Simulation summary

MACE-MPA-0 (machine-learned potential) predicts that CuGaTi2O6 (R3) has a G<sub>VRH</sub> of 60.60 GPa, an E<sub>Hill</sub> of 163.0 GPa, a c<sub>11</sub> of 307.2 GPa, a c<sub>12</sub> of 163.6 GPa, a c<sub>13</sub> of 103.5 GPa and a c<sub>33</sub> of 248.6 GPa.
PET-OMat-S (machine-learned potential) gives CrV3P4 (Pm) a G<sub>VRH</sub> of 120.5 GPa, an E<sub>Hill</sub> of 291.3 GPa, a Hill-averaged Poisson ratio of 0.209, an isotropic aggregate V<sub>P</sub> of 7.930 km s⁻¹, a v<sub>t</sub> (polycrystal) of 4.809 km s⁻¹ and a θ<sub>D</sub>^el of 671.2 K.
r²SCAN+rVV10 predicts that BaMgPF (P4/nmm) has a G<sub>VRH</sub> of 33.03 GPa, an E<sub>Hill</sub> of 82.41 GPa, a c<sub>11</sub> of 116.5 GPa, a c<sub>12</sub> of 19.28 GPa and a c<sub>13</sub> of 37.75 GPa.
PET-OMat-S (machine-learned potential) gives MoCu3S4 (P-43m) (on the lattice of MoCu3Se4) a G<sub>VRH</sub> of 21.02 GPa, an E<sub>Hill</sub> of 48.78 GPa, a c<sub>11</sub> of 60.56 GPa, a c<sub>12</sub> of 5.62 GPa, a c<sub>44</sub> of 17.56 GPa and a Hill-averaged Poisson ratio of 0.160.